formula, case, method, remark, result
cleavage of the B–O bond in the borosilicate glass model cluster BF₂-OSi(OH)₃ by aqueous HF, "3 additional explicit water molecules, 1 M etchant, associative mechanism", r²SCAN-D4/SMD//B3LYP-D4, "this method missed its lab check; no saddle was found, so a constrained structure stands in for it", free energy of the second transition state (B–O bond breaking and hydrogen transfer) with respect to the isolated reactants at 25 °C 37.4 kJ mol⁻¹
aqueous Ge-Si oxidation by CH3CO3H (SiGe cluster model: Ge(GeH₃)(SiH₃)(OH)-SiH₃), "3 extra explicit H2O, [etchant] = 1 M, multistep oxidation pathway", ωB97M-V/SMD//B3LYP-D4, "this method missed its lab check; in ωB97M-V/SMD it lies below a neighboring minimum, so is no barrier from that side", free energy of the hydrogen-transfer transition state TS2 with respect to the isolated reactants at 25 °C 65.9 kJ mol⁻¹
the aqueous cleavage of the Ta-O bond of TaO(OH)2-OTaO(OH)2 (a cluster model of Ta2O5) by H2O2 (keeping its O-O bond), "3 further explicit waters, etchant at 1 mol/L, a path on which the metal first binds the new group", r²SCAN-D4/SMD//B3LYP-D4, "this method missed its lab check; in ωB97M-V/SMD it lies below a neighboring minimum, so is no barrier from that side; includes the metal's uptake of water; the metal may hold too few waters; forms with a further bridge, which can be much lower, were left out", free energy of the hydrogen-transfer transition state TS2 with respect to the isolated reactants at 25 °C -69.7 kJ mol⁻¹
F⁻-mediated splitting of B(OH)₂-NHSiH₃ (SiBN model cluster) at its B–N bond under aqueous conditions, "3 additional explicit water molecules, 1 M etchant, associative mechanism", ωB97M-V/SMD//B3LYP-D4, "this method missed its lab check; in ωB97M-V/SMD it lies below a neighboring minimum, so is no barrier from that side", free energy of the hydrogen-transfer transition state TS2 with respect to the isolated reactants at 25 °C 65.8 kJ mol⁻¹
neutral Ga–P bond hydrolysis in Ga(OH)₂(H₂O)–PH₂ (GaP cluster model) in water, "4 extra explicit H2O, pure water, hydrolysis reaction", ωB97M-V/SMD//B3LYP-D4, "this method missed its lab check; in ωB97M-V/SMD it lies below a neighboring minimum, so is no barrier from that side; includes the metal's uptake of water; the metal may hold too few waters", "ΔG of TS2 vs. separated reactants (Ga–P cleavage, 25 °C) 4.3 kJ mol⁻¹"
the aqueous cleavage of the Si-N bond of Si(NH2)(OH)2-NHSiH3 (a cluster model of silicon nitride) by HF, "3 further explicit waters, etchant at 1 mol/L, associative path", ωB97M-V/C-PCM//B3LYP-D4, "this method missed its lab check; in ωB97M-V/SMD it lies below a neighboring minimum, so is no barrier from that side", free energy of the hydrogen-transfer transition state TS2 with respect to the isolated reactants at 25 °C 14.3 kJ mol⁻¹; ΔG‡ of TS3 (step with 2 H transfers) with respect to the separated reactants at 25 °C 16.0 kJ mol⁻¹
Si-Si bond cleavage in Si(SiH₃)₂F-SiH₃ (a cluster model of silicon) by OH⁻ in aqueous solution, "3 additional explicit water molecules, 1 M etchant, associative mechanism", ωB97M-V/SMD//B3LYP-D4, "this method missed its lab check; no saddle was found, so a constrained structure stands in for it", Gibbs free energy of TS2 (Si–Si bond cleavage) relative to the separated reactants at 25 °C 11.7 kJ mol⁻¹
aqueous cleavage of the Si-N bond of SiF3-NHSiH3 (a cluster model of silicon nitride) by acetic acid, "3 additional explicit water molecules, 1 M etchant, associative mechanism", r²SCAN-D4/SMD//B3LYP-D4, "this method missed its lab check; in ωB97M-V/SMD it lies below a neighboring minimum, so is no barrier from that side", free energy of the hydrogen-transfer transition state TS2 with respect to the isolated reactants at 25 °C 3.3 kJ mol⁻¹; Gibbs free energy of TS3 (H transfer) relative to the separated reactants at 25 °C 4.4 kJ mol⁻¹
aqueous cleavage of the Ge-F bond of [GeF5-F]²⁻ by water, "3 further explicit waters, in pure water, dissociative path", LC-ωPBE-D3(BJ)/SMD//B3LYP-D4, "this method missed its lab check; in ωB97M-V/SMD it lies below a neighboring minimum, so is no barrier from that side; continuum solvation is poor at so high a charge", Gibbs free energy of TS2 (Ge–O bond formation) relative to the separated reactants at 25 °C 83.6 kJ mol⁻¹
cleavage of the Si-N bond in Si(NH₂)₃-N(SiH₃)₂ (Si3N4 cluster model) by aqueous HF in the presence of acetic acid, "microsolvated by 3 additional H2O, c(preassociated etchant) = 1 mol/L, associative path", ωB97M-V/C-PCM//B3LYP-D4, "this method missed its lab check; in ωB97M-V/SMD it lies below a neighboring minimum, so is no barrier from that side", "free energy of the hydrogen-transfer transition state TS2 with respect to the isolated reactants at 25 °C -34.1 kJ mol⁻¹; fourth transition-state free energy with respect to infinitely separated reactants (hydrogen transfer, 25 °C) -45.8 kJ mol⁻¹"
Si–O bond-breaking step in the wet etching of SiO₂ (modeled by the Si(OSiH₃)(OH)₂-OSiH₃ cluster) by aqueous HF with acetic acid, "microsolvated by 3 additional H2O, c(preassociated etchant) = 1 mol/L, associative path", ωB97M-V/C-PCM//B3LYP-D4, "this method missed its lab check; in ωB97M-V/SMD it lies below a neighboring minimum, so is no barrier from that side", "free energy of the hydrogen-transfer transition state TS2 with respect to the isolated reactants at 25 °C 38.3 kJ mol⁻¹; TS3 free energy vs. free reactants (Si-O bond rupture, 25 °C) 34.3 kJ mol⁻¹"
oxidative attack by peroxyacetic acid on the Si–H bond of SiF₃-H in aqueous medium, "3 extra explicit H2O, [etchant] = 1 M, multistep oxidation pathway", ωB97M-V/C-PCM//B3LYP-D4, "this method missed its lab check; probably too high, as this functional overestimates saddles with a long O-O bond", "G_rel of TS2 (H–O formation + Si–H scission + O–O scission + H transfer, 25 °C, zero at isolated reactants) 85.4 kJ mol⁻¹"